DFT results

Compound  Symmetry  System  Theory  Remark  Result
W2N (fcc metal with ordered N in half of its octahedral holes)(001) / bcc W(110) junction  -  from bottom to top, interface supercell of 3:8 surface cells, strain no more than 2.3%, close-packed rows 8° off those of the crystal before  LAK + Landauer transport  the same calculation in r2SCAN missed its lab check on sharp joins of pure metals; an idealized interface; may not be converged; a lower structure may exist  specific resistance 3.47 fΩ m²; mean electron reflectivity (incidence from the lower W₂N) 71.0 %; mean electron reflection probability for incidence from the upper W 71.4 %; Landauer conductance per unit cross-sectional area 0.2053 ×10¹⁵ S/m²
polar o-Hf₀.₅Zr₀.₅O₂ with 6.25% of the cations replaced by Ga and 1.56% of the O sites left vacant as compensation  -  polar-phase (111) in-plane lattice, ε∥ = -1%, this phase in its lowest-energy epitaxial orientation, single quasirandom Hf₁₅Zr₁₅Ga₂O₆₃ supercell  r2SCAN+rVV10  -  CN_eff(O) 3.3; mean bond distance of O to its bonded neighbours 2.115 Å
4H-SiC  P63mc  B on Si's site next to a vacancy of C, 4H polytype, charge +1, on the C site with 4 Si at 1.88 to 1.90 Å and the Si site with 4 C at 1.89 to 1.90 Å  r2SCAN meta-GGA  such values missed their lab check; the frozen core may make Si's shifts 10 to 20% too large  initial-state EB(defective) − EB(pristine) for Si 2p, averaged over 3 atoms 2.6 Å from the defect center 0.94 eV; initial-state EB(defective) − EB(pristine) for Si 2p, averaged over 3 atoms 3.7 Å from the defect center 0.32 eV
isolated neutral He–Os atom pair  -  most stable electronic state found  scalar-relativistic r2SCAN  -  energy separation of the two lowest-lying electronic configurations found at an internuclear distance of 0.35 Å 0.07 eV; energy separation of the two lowest-lying electronic configurations found at an internuclear distance of 0.4 Å 0.45 eV; energy separation of the two lowest-lying electronic configurations found at an internuclear distance of 0.45 Å 0.79 eV; energy separation of the two lowest-lying electronic configurations found at an internuclear distance of 1.1 Å 0.90 eV; energy separation of the two lowest-lying electronic configurations found at an internuclear distance of 1.2 Å 0.77 eV; energy separation of the two lowest-lying electronic configurations found at an internuclear distance of 1.3 Å 0.61 eV
α-SnO  P4/nmm  C on O's site  r2SCAN+rVV10 with HSE06 band edges  an unsure finite-size correction; a charge may not be stable; the carriers probably lie mostly on the host's atoms; this method missed its lab check  (1−/2−) thermodynamic transition level above the valence band edge 0.20 eV; (1−/2−) thermodynamic transition level below the conduction band edge 0.08 eV
CH₃C(CH₂)NH₂(ads) on Al-terminated CuAl₂(001), θ phase  -  -  rev-vdW-DF2  this method missed its lab check  energy of adsorption (negative = exothermic) -1.82 eV; formation energy w.r.t. CH₄(g) + NH₃(g) + H₂(g) 1.42 eV
one Sn solute atom at a substitutional site 2.0 Å under the FM Ni(111) surface  -  -  rev-vdW-DF2  -  h_Sn above the clean-surface top atomic plane -1.90 Å; displacement Δr of Sn from its nominal lattice site 0.09 Å; minimum Sn–Ni interatomic distance 2.52 Å; Bader charge on Sn 0.64 e; change in the slab's magnetic moment -3.0 μB; largest host-lattice atomic displacement u_max 0.19 Å
a-HfO₂ slab with 6.7 surface OH per nm²  -  reaction Hf(OtBu)4 → Hf(OtBu)3* + OtBu* (Hf(OtBu)4 = tetrakis(tert-butoxo)hafnium), 2.39 nm² periodic slab, gas held at 10 Pa  transition-state theory on HSE06-D3(BJ)//r2SCAN+rVV10  r2SCAN+rVV10 missed its lab check on sticking probabilities; a higher saddle may lie on the way; an approximate top, which may be no true saddle; one patch of a glass that a learned potential made; with estimated vibrations  common logarithm of the forward reaction rate coefficient (per second, from the adsorbed state) at 250 °C 3.2
hydrogenated amorphous silicon, with 10% H (modelled as H12Si108)  -  one triplet O2 molecule, at one cell's bottleneck, centred 1.32 Å from the nearest atom of the undisturbed glass, closest contact O to H 2.11 Å, at the transition state  r2SCAN+rVV10  a learned potential made the glass; the search can miss sites where the gas takes an electron or reacts; for the intact gas, which may also react with the glass; the gas reacts beyond the saddle; another electronic state may be lower  atoms-in-molecules (AIM) net molecular charge -0.27 e; fraction of the gas-phase spin moment remaining localized on the molecule 0.85; intramolecular bond length 1.250 Å; maximum atomic displacement of the glass 0.83 Å; strain energy of the glass network 0.66 eV
InGaZnO4  P2/m  Hg on Ga's site, Ga and Zn ordered in rows, charge 0, spin 1/2, about Cs symmetry, nucleus: O with 1 Ga at 1.93 Å, 2 Zn at 2.07 Å and 1 Hg at 2.18 Å, with the most spin  r2SCAN on HSE06 geometries  in a test radical the isotropic part was over 25% off the all-electron value  ¹⁷O isotropic hyperfine coupling constant -46.9 MHz; b(¹⁷O) in A∥ = a + 2b -36.5 MHz
free-standing α-Al₂O₃ in the corundum structure (R3̄c, (112̄0) slab, thickness = 6 cation layers)  -  orientation given in the axes of a 4.8 × 4.8 × 13.0 Å cell, both faces clean  r2SCAN+rVV10  not checked against measurements  effective co-ordination number of cation layer 1, counting inwards from each face and averaging the two 4.5; effective co-ordination number of cation layer 2, counting inwards from each face and averaging the two 5.8; effective co-ordination number of cation layer 3, counting inwards from each face and averaging the two 5.8
PdAl  P2₁3, cubic  off-stoichiometric, +0.2 at.% Al  PBEsol + dilute-defect thermodynamics  the same calculation in r2SCAN missed its lab check on diffusion in compounds  apparent activation energy for interstitial-mediated diffusion at 300 °C, Pd interstitial, formation plus migration 4.98 eV